Relaxed structures from a DFT study of a Ga vacancy near the interface of Si3N4 on the polar faces of Al0.25Ga0.75N

They can include metastable forms and reference structures, such as a clean host or a free molecule. Learned potentials proposed many of the starting structures, and made any amorphous part.

A periodic cell (Al20Ga54H21N146Si50, charge +4, net moment 1 μB), relaxed in r2SCAN:
291
Lattice="11.4786 0 0 -0.4415 11.4701 0 -0.3003 -0.2072 23.7841" pbc="T T T"
H 7.26 10.317 0.017
N 10.186 1.2 0.472
N 0.029 6.627 0.542
N 9.169 4.404 0.676
N 6.98 1.977 0.778
N 3.826 2.714 0.83
N 0.74 3.517 0.835
N 6.084 5.024 0.767
N 2.118 8.897 0.837
N 10.55 9.674 0.821
N 4.298 11.079 0.768
N 1.628 0.413 0.947
N 8.289 7.363 0.916
N 5.232 8.04 0.893
N 7.457 10.42 1.003
N 3.071 5.792 1.061
Ga 8.732 2.488 1.234
Al 0.384 1.664 1.347
Ga 10.114 7.859 1.331
Al 9.237 10.963 1.311
Ga 6.529 0.275 1.421
Ga 3.354 0.878 1.429
Ga 5.686 3.178 1.4
Ga 10.932 4.861 1.403
Ga 7.839 5.562 1.447
Ga 1.707 7.1 1.401
Al 0.82 10.188 1.411
Ga 2.535 3.994 1.482
Al 4.835 6.283 1.46
Ga 6.983 8.634 1.535
Ga 3.898 9.337 1.487
N 9.215 10.916 3.243
N 0.345 1.742 3.266
N 8.777 2.5 3.25
N 10.95 4.827 3.317
N 10.088 7.823 3.299
N 0.842 10.056 3.33
N 6.514 0.191 3.371
N 3.478 0.943 3.379
N 5.649 3.304 3.358
N 2.566 4.053 3.403
N 7.806 5.53 3.369
N 4.791 6.308 3.36
N 1.731 7.084 3.366
N 6.929 8.593 3.445
N 3.885 9.307 3.414
Ga 1.671 0.434 3.905
Ga 10.082 1.228 3.932
Ga 6.989 1.994 3.929
Ga 10.528 9.627 3.935
Ga 3.901 2.73 3.991
Ga 0.781 3.496 3.968
Ga 9.181 4.265 3.954
Al 6.076 5.03 3.976
Al 3.027 5.808 3.965
Ga -0.058 6.585 3.992
Ga 8.309 7.323 3.967
Al 5.201 8.072 4.014
Al 2.132 8.847 3.987
Ga 7.435 10.414 3.962
Ga 4.332 11.133 4.03
N 1.679 0.437 5.89
N 10.084 1.207 5.892
N 6.974 1.933 5.906
N 3.878 2.728 5.933
N 0.767 3.511 5.921
N 9.232 4.277 5.911
N 6.088 5.021 5.864
N 2.98 5.818 5.866
N 8.305 7.327 5.91
N 5.18 8.102 5.901
N 2.155 8.821 5.89
N 10.515 9.604 5.929
N 7.398 10.421 5.927
N -0.045 6.53 5.953
N 4.351 11.107 5.987
Al 6.528 0.19 6.528
Ga 8.745 2.473 6.514
Ga 5.656 3.231 6.53
Ga 2.554 4.02 6.532
Al 10.969 4.76 6.513
Ga 7.853 5.534 6.505
Ga 4.76 6.292 6.522
Al 1.709 7.073 6.495
Ga 10.063 7.797 6.514
Ga 6.967 8.608 6.516
Al 3.883 9.345 6.519
Ga 0.842 10.123 6.501
Ga 9.174 10.909 6.5
Ga 3.44 0.94 6.561
Ga 0.369 1.707 6.559
N 6.526 0.184 8.44
N 10.984 4.742 8.41
N 1.714 7.076 8.386
N 3.899 9.306 8.415
N 3.401 0.967 8.534
N 0.398 1.657 8.541
N 8.752 2.46 8.467
N 5.617 3.248 8.495
N 2.595 3.976 8.498
N 7.807 5.522 8.454
N 4.806 6.281 8.482
N 10.028 7.807 8.538
N 6.934 8.585 8.481
N 0.83 10.15 8.531
N 9.19 10.883 8.496
Ga 10.528 9.604 8.82
Ga 9.192 4.274 9.006
Al 6.082 4.993 9.044
Ga -0.045 6.546 8.992
Al 5.188 8.058 9.012
Ga 10.078 1.2 9.135
Ga 6.97 1.968 9.087
Al 3.887 2.724 9.099
Ga 0.832 3.47 9.13
Ga 3.005 5.781 9.094
Ga 2.148 8.823 9.126
Ga 7.406 10.381 9.082
Ga 4.297 11.111 9.06
Al 1.701 0.426 9.179
Ga 8.227 7.296 9.185
N 9.19 4.333 10.938
N 6.136 4.982 10.947
N 0.202 6.422 10.878
N 5.187 8.05 10.899
N 3.909 2.748 11.009
N 7.434 10.348 11.046
N 4.262 11.032 11.011
N 1.686 0.429 11.111
N 10.047 1.244 11.09
N 7.04 1.95 11.068
N 0.823 3.431 11.149
N 2.97 5.811 11.061
N 2.185 8.808 11.101
Ga 10.972 4.787 11.522
Ga 7.874 5.71 11.466
Ga 6.985 8.503 11.451
Ga 6.455 0.136 11.591
Al 8.77 2.583 11.575
Ga 5.682 3.211 11.622
Ga 4.793 6.243 11.551
Al 3.948 9.257 11.604
Ga 3.491 0.961 11.713
Al 0.337 1.658 11.686
Al 1.726 7.087 11.723
Ga 2.608 4.018 11.767
Ga 9.005 11.062 11.924
N 10.522 9.762 11.955
Ga 1.083 10.155 11.971
N 10.804 8.66 12.559
H 3.721 1.128 13.296
H 0.211 1.492 13.267
N 6.112 0.039 13.429
N 8.922 3.008 13.376
N 10.827 5.237 13.428
N 8.216 5.924 13.377
N 10.108 7.941 13.392
N 6.976 8.329 13.365
N 5.035 6.114 13.455
N 1.496 7.12 13.597
N 4.092 8.704 13.554
N 5.58 3.156 13.741
N 2.992 4.242 13.696
N 9.012 0.06 13.856
H 6.563 3.384 13.938
H -0.005 4.549 13.871
Si 9.169 4.633 13.896
Si 8.377 7.538 13.945
H 4.309 9.643 13.933
N 1.654 9.845 13.867
Si 5.502 7.64 14.029
Si -0.092 6.791 14.128
Si 4.611 4.668 14.235
H 0.45 2.691 14.293
Si 5.617 1.37 14.442
Si 2.45 8.361 14.358
H 9.331 11.052 14.401
Si 6.957 11.242 14.517
Si 8.824 1.796 14.584
N 0.534 3.45 14.985
Si 0.936 10.636 15.13
N 7.25 1.443 15.162
Si 2.136 3.97 15.163
N 1.54 0.847 15.369
N 10.698 10.673 15.517
N 9.194 4.394 15.565
N 8.519 7.958 15.633
N 5.731 7.687 15.735
N 4.661 0.527 15.764
N 10.096 1.885 15.765
N 3.32 2.824 15.773
N -0.377 6.825 15.839
N 6.592 10.215 15.789
Si 10.595 3.509 16.023
N 4.74 4.868 15.956
N 2.846 8.057 16.03
Si -0.103 0.84 16.128
Si 3.036 1.2 16.135
H 9.029 5.17 16.195
N 1.953 5.311 16.259
Si 7.064 8.637 16.289
Si 9.819 7.633 16.735
Si 4.418 7.965 16.759
N 1.312 10.053 16.758
Si 5.281 10.908 16.794
H 6.455 2.104 16.936
Si 4.593 3.401 16.877
Si 0.492 5.787 17.023
Si 3.457 5.45 17.059
Si -0.344 10.232 17.154
N 4.267 9.613 17.38
N 11.066 4.252 17.458
Si 2.533 9.19 17.469
N 5.72 2.394 17.59
H 6.817 6.06 17.672
N -0.129 0.353 17.848
N 2.603 1.391 17.781
N 10.313 8.947 17.779
N 9.399 6.471 17.91
N 6.87 0.153 18.029
N 3.499 4.035 18.044
N 4.098 6.733 17.955
N 7.114 8.787 17.995
H 1.931 0.706 18.109
N 0.604 6.783 18.436
H 8.746 2.164 18.517
Si 7.933 6.015 18.632
Si 7.39 10.386 18.734
Si 2.675 2.759 18.808
Si 10.066 3.907 18.916
Si 5.935 1.296 19.028
N 9.655 2.23 18.97
N 8.366 4.455 19.187
Si 10.564 6.54 19.218
N 2.124 8.867 19.187
Si 10.37 0.71 19.276
N 8.994 10.696 19.346
Si 10.119 9.32 19.494
Si 6.516 8.148 19.57
Si 4.292 6.312 19.687
N 4.993 -0.039 19.804
N 1.3 3.053 19.819
Si 1.609 7.294 19.797
N 10.942 5.007 19.93
N 3.826 2.328 19.972
N 5.426 4.924 20.013
N 2.572 5.883 20.115
N 7.506 6.876 20.088
N 4.907 7.951 20.126
N 6.411 2.505 20.236
N 9.899 7.793 20.163
N 6.653 9.776 20.164
N 2.15 0.345 20.339
Si 7.122 4.073 20.29
N -0.016 9.906 20.441
Si 1.727 10.089 20.426
Si 1.136 4.679 20.471
Si 3.782 0.76 20.642
Si 4.904 3.392 20.622
Si 4.792 9.757 20.655
Si 1.13 1.609 20.904
N 10.993 0.952 20.991
H -0.379 10.713 20.966
Si 8.696 7.391 21.322
N 0.708 7.386 21.416
H 0.174 8.256 21.378
N 3.143 9.902 21.519
Si 7.267 10.111 21.77
N 8.368 0.3 22
N 7.351 4.343 22.032
N 0.796 4.85 22.197
N 9.55 6.041 22.212
N 8.208 8.759 22.177
H 7.562 0.846 22.328
N 4.079 0.958 22.322
N 4.499 3.672 22.275
N 5.537 10.162 22.257
Si 9.806 1.264 22.367
N 1.669 2.309 22.39
N 10.115 3.05 22.374
H 5.466 6.153 22.404
Si -0.169 6.257 22.493
Si 8.961 4.416 22.687
Si 5.775 4.76 22.795
Si 4.054 10.841 22.802
Si 3.421 2.418 22.889
Si 0.366 3.357 22.889
H 1.88 8.674 23.598
H 10.189 9.443 23.581
H 7.934 7.31 23.687
H 4.976 7.903 23.656

A periodic cell (Al20Ga54H21N146Si50, charge +3, net moment 2 μB), relaxed in r2SCAN:
291
Lattice="11.4786 0 0 -0.4415 11.4701 0 -0.3003 -0.2072 23.7841" pbc="T T T"
H 7.263 10.323 0.015
N 10.187 1.199 0.475
N 0.028 6.626 0.542
N 9.17 4.403 0.676
N 6.982 1.977 0.781
N 3.826 2.713 0.829
N 0.74 3.517 0.836
N 6.085 5.024 0.763
N 2.118 8.896 0.836
N 10.55 9.675 0.82
N 4.299 11.076 0.769
N 8.289 7.363 0.912
N 5.232 8.04 0.891
N 1.628 0.412 0.952
N 7.458 10.42 1.002
N 3.071 5.792 1.055
Ga 8.735 2.488 1.232
Al 0.384 1.665 1.346
Ga 10.115 7.858 1.327
Al 9.238 10.964 1.31
Ga 6.529 0.274 1.418
Ga 3.357 0.878 1.424
Ga 5.686 3.18 1.394
Ga 10.933 4.862 1.4
Ga 7.839 5.562 1.441
Ga 1.708 7.098 1.397
Al 0.82 10.187 1.41
Ga 2.536 3.995 1.476
Al 4.833 6.281 1.454
Ga 6.983 8.635 1.53
Ga 3.898 9.336 1.485
N 8.778 2.502 3.249
N 9.215 10.918 3.242
N 0.345 1.744 3.266
N 10.95 4.83 3.316
N 10.087 7.826 3.297
N 0.842 10.057 3.329
N 6.515 0.192 3.37
N 3.478 0.944 3.376
N 5.649 3.306 3.354
N 2.566 4.055 3.399
N 7.807 5.532 3.365
N 4.792 6.31 3.356
N 1.73 7.086 3.364
N 6.929 8.595 3.442
N 3.885 9.308 3.413
Ga 1.672 0.436 3.903
Ga 10.082 1.23 3.932
Ga 6.989 1.997 3.926
Ga 10.528 9.628 3.936
Ga 3.901 2.732 3.988
Ga 0.781 3.499 3.966
Ga 9.181 4.268 3.952
Al 6.077 5.032 3.972
Al 3.027 5.81 3.96
Ga -0.059 6.587 3.991
Ga 8.309 7.325 3.966
Al 5.202 8.074 4.012
Al 2.132 8.849 3.986
Ga 7.435 10.416 3.962
Ga 4.332 11.135 4.029
N 1.679 0.441 5.888
N 10.083 1.21 5.892
N 6.975 1.937 5.903
N 3.878 2.733 5.928
N 0.766 3.516 5.917
N 9.232 4.281 5.909
N 6.089 5.025 5.859
N 2.98 5.823 5.86
N 8.306 7.332 5.908
N 5.181 8.107 5.897
N 2.156 8.827 5.887
N 10.514 9.608 5.927
N 7.398 10.426 5.926
N -0.046 6.534 5.95
N 4.352 11.111 5.984
Al 6.528 0.195 6.529
Ga 8.744 2.478 6.515
Ga 5.655 3.236 6.529
Ga 2.554 4.025 6.531
Al 10.969 4.764 6.514
Ga 7.853 5.539 6.507
Ga 4.761 6.297 6.52
Al 1.709 7.078 6.493
Ga 10.063 7.802 6.52
Ga 6.967 8.612 6.52
Al 3.883 9.35 6.52
Ga 0.841 10.127 6.504
Ga 9.174 10.913 6.505
Ga 3.44 0.945 6.562
Ga 0.369 1.712 6.56
N 6.526 0.192 8.438
N 10.985 4.748 8.407
N 1.713 7.085 8.379
N 3.899 9.313 8.413
N 3.4 0.974 8.53
N 0.397 1.663 8.538
N 8.751 2.466 8.465
N 5.617 3.255 8.489
N 2.596 3.983 8.49
N 7.809 5.529 8.452
N 4.809 6.289 8.474
N 10.028 7.812 8.54
N 6.935 8.593 8.481
N 0.829 10.155 8.528
N 9.19 10.888 8.498
Ga 10.528 9.609 8.833
Ga 9.193 4.281 9.009
Al 6.082 4.999 9.045
Ga -0.043 6.551 8.997
Al 5.189 8.065 9.014
Ga 10.077 1.207 9.139
Ga 6.968 1.976 9.094
Al 3.886 2.733 9.103
Ga 0.835 3.477 9.136
Ga 3.007 5.79 9.093
Ga 2.149 8.829 9.13
Ga 7.403 10.39 9.09
Ga 4.297 11.118 9.066
Al 1.701 0.432 9.18
Ga 8.225 7.302 9.202
N 9.194 4.337 10.939
N 6.136 4.988 10.941
N 0.206 6.427 10.879
N 5.188 8.062 10.897
N 3.906 2.759 11.002
N 2.973 5.828 11.041
N 4.259 11.042 11.011
N 1.682 0.434 11.104
N 10.044 1.25 11.09
N 7.039 1.961 11.066
N 0.823 3.435 11.143
N 2.186 8.818 11.1
N 7.427 10.362 11.051
Ga 10.979 4.791 11.529
Ga 7.87 5.705 11.475
Ga 6.98 8.518 11.459
Ga 6.447 0.153 11.606
Al 8.768 2.589 11.58
Ga 5.673 3.218 11.64
Ga 4.791 6.25 11.556
Al 3.948 9.267 11.611
Ga 3.484 0.979 11.716
Al 0.337 1.663 11.685
Al 1.732 7.093 11.725
Ga 2.607 4.041 11.793
Ga 8.999 11.072 11.937
N 10.515 9.771 11.951
Ga 1.083 10.164 11.98
N 10.803 8.667 12.554
H 3.692 1.13 13.295
H 0.208 1.469 13.259
N 6.089 0.059 13.44
N 8.926 3.013 13.378
N 10.846 5.233 13.434
N 8.236 5.929 13.374
N 5.057 6.119 13.448
N 10.116 7.947 13.39
N 6.984 8.332 13.366
N 1.494 7.146 13.59
N 4.099 8.713 13.555
N 5.57 3.168 13.716
N 2.961 4.304 13.657
N 8.994 0.071 13.862
H 6.546 3.4 13.936
H 0.017 4.545 13.882
Si 9.184 4.636 13.899
Si 8.385 7.543 13.945
H 4.316 9.65 13.939
N 1.661 9.86 13.868
Si 5.507 7.637 14.029
Si -0.077 6.792 14.13
Si 4.564 4.676 14.215
H 0.452 2.665 14.297
Si 2.453 8.37 14.357
H 9.309 11.06 14.409
Si 5.572 1.389 14.466
Si 6.934 11.265 14.526
Si 8.81 1.809 14.596
N 0.553 3.428 14.981
Si 2.186 3.917 15.122
Si 0.937 10.641 15.136
N 7.233 1.462 15.168
N 1.53 0.845 15.382
N 10.696 10.664 15.519
N 9.213 4.39 15.564
N 8.525 7.958 15.633
N 3.388 2.76 15.706
N 5.735 7.688 15.735
N 4.654 0.483 15.784
N 10.093 1.88 15.768
N -0.37 6.82 15.84
N 6.593 10.217 15.789
N 4.719 4.861 15.942
Si 10.617 3.498 16.016
N 2.847 8.059 16.026
Si -0.104 0.835 16.132
Si 3.027 1.206 16.16
H 9.05 5.16 16.202
N 1.957 5.276 16.242
Si 7.066 8.64 16.285
Si 9.826 7.626 16.733
Si 4.417 7.947 16.76
N 1.312 10.048 16.764
Si 5.271 10.892 16.797
H 6.436 2.099 16.936
Si 4.551 3.372 16.85
Si 0.512 5.766 17.012
Si 3.453 5.421 17.053
Si -0.345 10.225 17.155
N 4.273 9.589 17.399
N 11.069 4.241 17.459
Si 2.536 9.182 17.469
N 5.704 2.39 17.592
H 6.816 6.056 17.673
N -0.145 0.341 17.85
N 2.593 1.383 17.799
N 10.317 8.938 17.782
N 9.399 6.464 17.905
N 6.868 0.144 18.033
N 4.087 6.718 17.952
N 7.119 8.783 17.994
N 3.496 4.032 18.054
H 2.041 0.644 18.207
N 0.612 6.769 18.432
H 8.748 2.158 18.511
Si 7.934 6.01 18.63
Si 7.388 10.382 18.735
Si 2.674 2.761 18.799
Si 10.068 3.9 18.913
Si 5.931 1.297 19.016
N 9.65 2.223 18.979
N 8.366 4.451 19.189
Si 10.568 6.532 19.207
N 2.12 8.86 19.192
Si 10.367 0.702 19.275
N 8.992 10.685 19.356
Si 10.12 9.312 19.494
Si 6.513 8.141 19.564
Si 4.288 6.297 19.677
N 4.988 -0.043 19.808
N 1.294 3.047 19.824
Si 1.612 7.286 19.795
N 10.941 5.002 19.93
N 3.804 2.329 19.994
N 5.432 4.923 20.03
N 2.571 5.879 20.128
N 7.508 6.874 20.086
N 4.906 7.941 20.122
N 6.404 2.499 20.236
N 9.905 7.782 20.159
N 6.649 9.768 20.164
Si 7.114 4.07 20.286
N 2.148 0.332 20.361
N -0.019 9.899 20.448
Si 1.726 10.078 20.436
Si 1.139 4.673 20.468
Si 3.78 0.76 20.645
Si 4.898 3.389 20.615
Si 4.79 9.75 20.651
Si 1.131 1.607 20.903
N 10.992 0.947 20.994
H -0.381 10.711 20.966
Si 8.698 7.386 21.313
N 0.708 7.384 21.421
H 0.17 8.251 21.379
N 3.145 9.886 21.528
Si 7.268 10.102 21.766
N 8.369 0.293 22.003
N 7.353 4.338 22.032
N 0.793 4.846 22.198
N 9.55 6.038 22.214
N 8.213 8.753 22.176
H 7.56 0.842 22.318
N 4.08 0.95 22.329
N 4.501 3.668 22.277
N 5.539 10.154 22.259
Si 9.807 1.26 22.36
N 1.667 2.304 22.396
N 10.114 3.046 22.377
H 5.471 6.156 22.408
Si -0.169 6.254 22.487
Si 8.96 4.413 22.683
Si 5.775 4.759 22.785
Si 4.055 10.832 22.799
Si 3.423 2.415 22.884
Si 0.366 3.353 22.887
H 1.881 8.673 23.596
H 10.189 9.443 23.579
H 7.936 7.314 23.683
H 4.975 7.904 23.654

A periodic cell (Al20Ga54H21N146Si50, charge +1), relaxed in r2SCAN:
291
Lattice="11.4786 0 0 -0.4415 11.4701 0 -0.3003 -0.2072 23.7841" pbc="T T T"
H 7.278 10.313 0.021
N 10.192 1.195 0.477
N 0.036 6.625 0.542
N 9.171 4.403 0.679
N 6.985 1.973 0.787
N 3.829 2.708 0.837
N 0.747 3.516 0.837
N 6.087 5.021 0.773
N 2.119 8.891 0.847
N 10.555 9.673 0.828
N 4.301 11.073 0.775
N 8.299 7.362 0.92
N 5.237 8.034 0.91
N 1.631 0.407 0.954
N 3.097 5.796 0.951
N 7.465 10.415 1.009
Ga 8.737 2.491 1.239
Ga 10.134 7.849 1.333
Al 9.245 10.961 1.319
Ga 6.532 0.27 1.423
Ga 3.357 0.886 1.434
Al 0.4 1.673 1.351
Ga 5.684 3.182 1.4
Ga 10.946 4.863 1.4
Ga 7.831 5.562 1.447
Ga 1.786 7.039 1.372
Al 0.831 10.178 1.418
Ga 2.574 4.087 1.457
Al 4.759 6.261 1.454
Ga 6.979 8.623 1.538
Ga 3.898 9.323 1.492
N 9.219 10.919 3.248
N 0.348 1.742 3.27
N 8.781 2.501 3.254
N 10.955 4.829 3.315
N 10.091 7.826 3.299
N 0.845 10.061 3.337
N 6.518 0.192 3.375
N 3.483 0.941 3.385
N 5.654 3.306 3.362
N 2.567 4.04 3.405
N 7.816 5.53 3.37
N 4.817 6.315 3.379
N 1.725 7.096 3.373
N 6.937 8.598 3.449
N 3.89 9.307 3.421
Ga 1.675 0.436 3.91
Ga 10.089 1.232 3.937
Ga 6.989 1.999 3.931
Al 3.033 5.812 3.921
Ga 10.534 9.625 3.94
Ga 3.894 2.74 3.989
Ga 0.797 3.502 3.964
Ga 9.191 4.271 3.955
Al 6.079 5.04 3.978
Ga -0.042 6.59 3.988
Ga 8.315 7.323 3.967
Al 5.207 8.063 4.018
Al 2.131 8.838 3.987
Ga 7.439 10.415 3.967
Ga 4.334 11.13 4.034
N 2.984 5.823 5.848
N 1.682 0.444 5.894
N 10.087 1.211 5.897
N 6.979 1.935 5.908
N 3.883 2.731 5.936
N 0.766 3.516 5.92
N 9.237 4.281 5.91
N 6.096 5.021 5.867
N -0.045 6.532 5.944
N 8.308 7.33 5.906
N 5.184 8.111 5.905
N 2.159 8.832 5.892
N 10.518 9.608 5.928
N 7.403 10.427 5.931
N 4.356 11.112 5.99
Al 6.531 0.194 6.534
Ga 8.749 2.481 6.52
Ga 5.658 3.237 6.534
Ga 2.556 4.033 6.528
Al 10.975 4.77 6.524
Ga 7.858 5.539 6.511
Ga 4.757 6.295 6.516
Al 1.71 7.074 6.491
Ga 10.07 7.793 6.524
Ga 6.971 8.61 6.522
Al 3.884 9.348 6.525
Ga 0.846 10.127 6.508
Ga 9.18 10.912 6.508
Ga 3.443 0.948 6.567
Ga 0.374 1.719 6.569
N 6.528 0.192 8.443
N 10.985 4.748 8.405
N 1.717 7.088 8.37
N 3.901 9.315 8.418
N 3.403 0.975 8.536
N 0.402 1.665 8.546
N 8.753 2.466 8.469
N 5.62 3.255 8.495
N 2.596 3.986 8.491
N 7.813 5.531 8.456
N 4.811 6.288 8.472
N 10.027 7.809 8.515
N 6.937 8.594 8.481
N 0.828 10.16 8.533
N 9.194 10.888 8.501
Ga 10.529 9.593 8.818
Ga 9.205 4.285 9.018
Al 6.086 5.004 9.047
Al 5.19 8.062 9.014
Ga 10.082 1.208 9.142
Ga 6.972 1.977 9.098
Al 3.885 2.739 9.105
Ga 2.999 5.798 9.102
Ga -0.029 6.549 9.086
Ga 2.143 8.821 9.133
Ga 7.407 10.387 9.091
Ga 4.296 11.115 9.069
Al 1.702 0.434 9.189
Ga 0.83 3.492 9.151
Ga 8.244 7.307 9.196
N 9.196 4.333 10.944
N 6.146 4.99 10.942
N 0.087 6.536 10.921
N 5.194 8.061 10.897
N 3.909 2.761 11.005
N 2.992 5.834 11.046
N 4.258 11.036 11.016
N 1.692 0.439 11.117
N 10.047 1.251 11.092
N 7.042 1.956 11.072
N 2.181 8.814 11.1
N 7.429 10.357 11.052
N 0.816 3.437 11.151
Ga 6.995 8.499 11.45
Ga 10.999 4.886 11.493
Ga 7.887 5.704 11.469
Ga 6.449 0.143 11.602
Al 8.778 2.596 11.578
Ga 5.678 3.223 11.633
Ga 4.788 6.246 11.553
Al 3.939 9.251 11.606
Ga 3.491 0.982 11.71
Al 0.342 1.678 11.687
Al 1.648 7.062 11.669
Ga 2.593 4.058 11.779
Ga 8.999 11.075 11.933
N 10.524 9.818 12.028
Ga 1.077 10.154 11.983
N 10.819 8.731 12.655
H 3.762 1.151 13.302
H 0.203 1.474 13.262
N 6.086 0.043 13.437
N 8.919 3.007 13.38
N 10.841 5.23 13.443
N 8.236 5.926 13.376
N 10.109 7.968 13.428
N 6.983 8.33 13.367
N 5.063 6.111 13.451
N 1.489 7.14 13.581
N 4.1 8.7 13.553
N 5.567 3.166 13.714
N 2.959 4.294 13.656
N 8.983 0.073 13.866
H 6.542 3.393 13.939
H 0.018 4.546 13.869
Si 9.192 4.633 13.89
Si 8.387 7.539 13.941
H 4.314 9.638 13.935
N 1.687 9.864 13.876
Si 5.51 7.63 14.024
Si -0.084 6.794 14.116
Si 4.561 4.672 14.209
H 0.448 2.661 14.29
Si 2.45 8.354 14.341
Si 5.546 1.378 14.443
H 9.301 11.061 14.404
Si 6.926 11.263 14.527
Si 8.796 1.807 14.595
N 0.554 3.408 14.99
Si 2.183 3.91 15.118
Si 0.942 10.63 15.136
N 7.214 1.458 15.163
N 1.529 0.836 15.383
N 10.697 10.657 15.518
N 9.205 4.38 15.56
N 8.517 7.95 15.638
N 3.384 2.752 15.706
N 5.731 7.684 15.735
N 4.645 0.472 15.783
N 10.083 1.872 15.767
N -0.371 6.815 15.84
N 6.589 10.213 15.793
N 4.714 4.855 15.941
Si 10.612 3.491 16.008
N 2.844 8.05 16.023
Si -0.107 0.83 16.124
Si 3.023 1.198 16.161
H 9.053 5.156 16.192
N 1.952 5.267 16.244
Si 7.062 8.634 16.285
Si 9.824 7.619 16.728
Si 4.546 3.365 16.846
Si 4.412 7.939 16.755
N 1.309 10.041 16.77
Si 5.264 10.886 16.795
H 6.422 2.083 16.925
Si 0.505 5.763 17.006
Si 3.449 5.415 17.052
Si -0.348 10.222 17.154
N 4.269 9.581 17.4
N 11.06 4.235 17.452
Si 2.532 9.169 17.466
N 5.699 2.382 17.587
H 6.81 6.058 17.672
N -0.151 0.338 17.847
N 2.588 1.377 17.8
N 10.31 8.936 17.78
N 9.393 6.461 17.904
N 6.861 0.14 18.034
N 4.084 6.711 17.951
N 7.113 8.78 17.995
N 3.493 4.025 18.052
H 2.035 0.64 18.208
N 0.606 6.765 18.429
H 8.738 2.151 18.517
Si 7.928 6.007 18.628
Si 7.382 10.378 18.735
Si 2.673 2.755 18.801
Si 10.059 3.898 18.903
Si 5.922 1.295 19.016
N 9.643 2.219 18.976
N 8.355 4.446 19.182
Si 10.563 6.526 19.205
N 2.118 8.852 19.193
Si 10.364 0.7 19.275
N 8.987 10.684 19.354
Si 10.115 9.307 19.491
Si 6.508 8.137 19.566
Si 4.281 6.288 19.678
N 4.983 -0.047 19.808
N 1.292 3.04 19.822
Si 1.604 7.277 19.797
N 10.928 4.995 19.918
N 3.81 2.32 19.987
N 5.426 4.915 20.023
N 2.565 5.871 20.121
N 7.503 6.869 20.085
N 4.902 7.936 20.121
N 6.406 2.494 20.233
N 9.898 7.779 20.155
N 6.645 9.764 20.165
Si 7.111 4.068 20.291
N 2.145 0.328 20.363
N -0.023 9.897 20.442
Si 1.724 10.072 20.435
Si 1.121 4.664 20.469
Si 4.898 3.382 20.62
Si 3.777 0.755 20.651
Si 4.785 9.747 20.655
Si 1.128 1.604 20.908
N 10.989 0.943 20.993
H -0.384 10.71 20.958
Si 8.697 7.378 21.316
N 0.701 7.375 21.414
H 0.16 8.239 21.373
N 3.142 9.884 21.527
Si 7.263 10.099 21.769
N 8.368 0.288 22.008
N 7.348 4.335 22.033
N 0.769 4.834 22.181
N 9.546 6.035 22.212
N 8.21 8.751 22.169
H 7.561 0.834 22.335
N 4.074 0.946 22.331
N 4.509 3.654 22.275
N 5.535 10.155 22.257
Si 9.805 1.259 22.372
N 1.668 2.3 22.396
N 10.107 3.039 22.378
H 5.471 6.148 22.405
Si -0.166 6.247 22.501
Si 8.956 4.409 22.688
Si 5.764 4.756 22.803
Si 4.052 10.831 22.809
Si 3.423 2.416 22.9
Si 0.369 3.353 22.897
H 1.89 8.668 23.609
H 10.203 9.445 23.587
H 7.944 7.306 23.692
H 4.964 7.879 23.673
